gas-phase ligand exchange Hf(N(CH3)2)4 + AlCl3 → Hf(N(CH3)2)3Cl + Al(N(CH3)2)Cl2
functional: collision theory for hard spheres 5 Å across
remark: not checked against measurements; no saddle was found, and the real rate may be far lower; the pair may be trapped as a complex
decadic logarithm of an upper limit on the reaction rate constant in cm³ per molecule per second at 100 °C in the high-pressure limit: -9.6
decadic logarithm of an upper limit on the reaction rate constant in cm³ per molecule per second at 200 °C in the high-pressure limit: -9.6
decadic logarithm of an upper limit on the reaction rate constant in cm³ per molecule per second at 300 °C in the high-pressure limit: -9.6
decadic logarithm of an upper limit on the reaction rate constant in cm³ per molecule per second at 400 °C in the high-pressure limit: -9.5

gas-phase abstraction step Al(CH₃CH(CH₃)O)(CH₃)₂ + Br → Al(CH₃CH(CH₂)O)(CH₃)₂ + HBr
functional: collision-limit rate theory on PBE0-D3(BJ)//ωB97X-D3(BJ)
remark: no saddle was found, and the real rate may be far lower; the pair may be trapped as a complex
decadic logarithm of an upper limit on the reaction rate constant in cm³ per molecule per second at 100 °C in the high-pressure limit: -16.2
decadic logarithm of an upper limit on the reaction rate constant in cm³ per molecule per second at 200 °C in the high-pressure limit: -14.4
decadic logarithm of an upper limit on the reaction rate constant in cm³ per molecule per second at 300 °C in the high-pressure limit: -13.2
decadic logarithm of an upper limit on the reaction rate constant in cm³ per molecule per second at 400 °C in the high-pressure limit: -12.3

the gas-phase insertion TiBr4 + SiHCl → Ti(SiHBrCl)Br3
functional: collision theory for hard spheres 5 Å across
remark: not checked against measurements; no saddle was found, and the real rate may be far lower; may be far slower at low pressure
decadic logarithm of an upper limit on the reaction rate constant in cm³ per molecule per second at 100 °C in the high-pressure limit: -9.5
decadic logarithm of an upper limit on the reaction rate constant in cm³ per molecule per second at 200 °C in the high-pressure limit: -9.5
decadic logarithm of an upper limit on the reaction rate constant in cm³ per molecule per second at 300 °C in the high-pressure limit: -9.4
decadic logarithm of an upper limit on the reaction rate constant in cm³ per molecule per second at 400 °C in the high-pressure limit: -9.4

the gas-phase protolysis Mo(N(CH3)2)4 + HI → Mo(N(CH3)2)3I + HN(CH3)2
functional: collision theory for hard spheres 5 Å across
remark: not checked against measurements; no saddle was found, and the real rate may be far lower
decadic logarithm of an upper limit on the reaction rate constant in cm³ per molecule per second at 100 °C in the high-pressure limit: -9.6
decadic logarithm of an upper limit on the reaction rate constant in cm³ per molecule per second at 200 °C in the high-pressure limit: -9.6
decadic logarithm of an upper limit on the reaction rate constant in cm³ per molecule per second at 300 °C in the high-pressure limit: -9.5
decadic logarithm of an upper limit on the reaction rate constant in cm³ per molecule per second at 400 °C in the high-pressure limit: -9.5

gas-phase ligand exchange between TiH₃F and AlH₃ to form TiH₄ and AlH₂F
functional: collision-limit rate theory on PBE0-D3(BJ)//ωB97X-D3(BJ)
remark: not checked against measurements; no saddle was found, and the real rate may be far lower; the pair may be trapped as a complex
decadic logarithm of an upper limit on the reaction rate constant in cm³ per molecule per second at 100 °C in the high-pressure limit: -18.1
decadic logarithm of an upper limit on the reaction rate constant in cm³ per molecule per second at 200 °C in the high-pressure limit: -16.2
decadic logarithm of an upper limit on the reaction rate constant in cm³ per molecule per second at 300 °C in the high-pressure limit: -14.9
decadic logarithm of an upper limit on the reaction rate constant in cm³ per molecule per second at 400 °C in the high-pressure limit: -14.0

gas-phase reaction Nb(NH₂)₂F₃ + NH₃ → Nb(NH₂)₃F₂ + HF
functional: collision-limit rate theory on ωB97M-V//ωB97X-D3(BJ)
remark: this method missed its lab check on rates; no saddle was found, and the real rate may be far lower; a second search found a slower path, over a saddle
decadic logarithm of an upper limit on the reaction rate constant in cm³ per molecule per second at 100 °C in the high-pressure limit: -22.2
decadic logarithm of an upper limit on the reaction rate constant in cm³ per molecule per second at 200 °C in the high-pressure limit: -19.5
decadic logarithm of an upper limit on the reaction rate constant in cm³ per molecule per second at 300 °C in the high-pressure limit: -17.7
decadic logarithm of an upper limit on the reaction rate constant in cm³ per molecule per second at 400 °C in the high-pressure limit: -16.4

the gas-phase ligand exchange BHCl2 + AlH3 → BH2Cl + AlH2Cl
functional: collision theory for hard spheres 5 Å across
remark: not checked against measurements; no saddle was found, and the real rate may be far lower; the pair may be trapped as a complex
decadic logarithm of an upper limit on the reaction rate constant in cm³ per molecule per second at 100 °C in the high-pressure limit: -9.3
decadic logarithm of an upper limit on the reaction rate constant in cm³ per molecule per second at 200 °C in the high-pressure limit: -9.3
decadic logarithm of an upper limit on the reaction rate constant in cm³ per molecule per second at 300 °C in the high-pressure limit: -9.2
decadic logarithm of an upper limit on the reaction rate constant in cm³ per molecule per second at 400 °C in the high-pressure limit: -9.2

gas-phase ligand exchange between MoHCl₃ and AlH₃ to form MoH₂Cl₂ and AlH₂Cl
functional: collision theory for hard spheres 5 Å across
remark: not checked against measurements; no saddle was found, and the real rate may be far lower; the pair may lose H2 instead
decadic logarithm of an upper limit on the reaction rate constant in cm³ per molecule per second at 100 °C in the high-pressure limit: -9.4
decadic logarithm of an upper limit on the reaction rate constant in cm³ per molecule per second at 200 °C in the high-pressure limit: -9.3
decadic logarithm of an upper limit on the reaction rate constant in cm³ per molecule per second at 300 °C in the high-pressure limit: -9.3
decadic logarithm of an upper limit on the reaction rate constant in cm³ per molecule per second at 400 °C in the high-pressure limit: -9.2

gas-phase reaction Zr(NH₂)₂F₂ + NH₃ → Zr(NH₂)₃F + HF
functional: collision-limit rate theory on CCSD(T)//ωB97X-D3(BJ)
remark: the same calculation in ωB97M-V missed its lab check on rates; no saddle was found, and the real rate may be far lower
decadic logarithm of an upper limit on the reaction rate constant in cm³ per molecule per second at 100 °C in the high-pressure limit: -25.2
decadic logarithm of an upper limit on the reaction rate constant in cm³ per molecule per second at 200 °C in the high-pressure limit: -21.8
decadic logarithm of an upper limit on the reaction rate constant in cm³ per molecule per second at 300 °C in the high-pressure limit: -19.6
decadic logarithm of an upper limit on the reaction rate constant in cm³ per molecule per second at 400 °C in the high-pressure limit: -18.0

gas-phase reaction Hf(NH₂)₂F₂ + NH₃ → Hf(NH₂)₃F + HF
functional: collision-limit rate theory on PBE0-D3(BJ)//ωB97X-D3(BJ)
remark: the same calculation in ωB97M-V missed its lab check on rates; no saddle was found, and the real rate may be far lower
decadic logarithm of an upper limit on the reaction rate constant in cm³ per molecule per second at 100 °C in the high-pressure limit: -25.4
decadic logarithm of an upper limit on the reaction rate constant in cm³ per molecule per second at 200 °C in the high-pressure limit: -22.0
decadic logarithm of an upper limit on the reaction rate constant in cm³ per molecule per second at 300 °C in the high-pressure limit: -19.7
decadic logarithm of an upper limit on the reaction rate constant in cm³ per molecule per second at 400 °C in the high-pressure limit: -18.1

gas-phase protolysis Cu(hfac)(vtms) + CH3OH → Cu(CH3O)(vtms) + Hhfac, Hhfac: hexafluoroacetylacetone (enol), hfac: hexafluoroacetylacetonate, vtms: vinyltrimethylsilane, SiC5H12
functional: collision-limit rate theory on PBE0-D3(BJ)//ωB97X-D3(BJ)
remark: the same calculation in ωB97M-V missed its lab check on rates; no saddle was found, and the real rate may be far lower
decadic logarithm of an upper limit on the reaction rate constant in cm³ per molecule per second at 100 °C in the high-pressure limit: -27.2
decadic logarithm of an upper limit on the reaction rate constant in cm³ per molecule per second at 200 °C in the high-pressure limit: -23.1
decadic logarithm of an upper limit on the reaction rate constant in cm³ per molecule per second at 300 °C in the high-pressure limit: -20.4
decadic logarithm of an upper limit on the reaction rate constant in cm³ per molecule per second at 400 °C in the high-pressure limit: -18.5

gas-phase oxidative addition Ir(EtCp)(CO) + SiH2Cl2 → IrH(SiHCl2)(EtCp)(CO)
functional: collision theory for hard spheres 5 Å across
remark: not checked against measurements; no saddle was found, and the real rate may be far lower; needs a change of spin, so may be far slower; another path, which needs no crossing of spins, may set the rate; may be far slower at low pressure
upper limit on log10 of the high-pressure limiting rate coefficient in cm³ molecule⁻¹ s⁻¹ for the singlet channel at 100 °C: -9.6
upper limit on log10 of the high-pressure limiting rate coefficient in cm³ molecule⁻¹ s⁻¹ for the singlet channel at 200 °C: -9.5
upper limit on log10 of the high-pressure limiting rate coefficient in cm³ molecule⁻¹ s⁻¹ for the singlet channel at 300 °C: -9.5
upper limit on log10 of the high-pressure limiting rate coefficient in cm³ molecule⁻¹ s⁻¹ for the singlet channel at 400 °C: -9.5

gas-phase reaction Ru(OH)Cl(CO)₃ + H₂O → Ru(OH)₂(CO)₃ + HCl
functional: collision-limit rate theory on r2SCAN-D4//ωB97X-D3(BJ)
remark: the same calculation in ωB97M-V missed its lab check on rates; no saddle was found, and the real rate may be far lower
decadic logarithm of an upper limit on the reaction rate constant in cm³ per molecule per second at 100 °C in the high-pressure limit: -20.1
decadic logarithm of an upper limit on the reaction rate constant in cm³ per molecule per second at 200 °C in the high-pressure limit: -17.8
decadic logarithm of an upper limit on the reaction rate constant in cm³ per molecule per second at 300 °C in the high-pressure limit: -16.3
decadic logarithm of an upper limit on the reaction rate constant in cm³ per molecule per second at 400 °C in the high-pressure limit: -15.2

gas-phase ligand exchange Rh(acac)(cod) + AlH(CH3)2 → RhH(cod) + Al(acac)(CH3)2, acac: acetylacetonate, cod: 1,5-cyclooctadiene
functional: collision theory for hard spheres 5 Å across
remark: not checked against measurements; no saddle was found, and the real rate may be far lower; one step's saddle wasn't found in DFT; the pair may be trapped as a complex
decadic logarithm of an upper limit on the reaction rate constant in cm³ per molecule per second at 100 °C in the high-pressure limit: -9.5
decadic logarithm of an upper limit on the reaction rate constant in cm³ per molecule per second at 200 °C in the high-pressure limit: -9.4
decadic logarithm of an upper limit on the reaction rate constant in cm³ per molecule per second at 300 °C in the high-pressure limit: -9.4
decadic logarithm of an upper limit on the reaction rate constant in cm³ per molecule per second at 400 °C in the high-pressure limit: -9.4